First-principles data

Compound & Space group & Functional & Mean atomic volume [Å3/atom] \\
\hline
orthorhombic RuCo$_{2}$Cu$_{2}$Al$_{5}$ & Amm2 & DFT-PBEsol & 12 \\
Ag2ZnBr4 & P-42m & DFT-PBEsol & 29 \\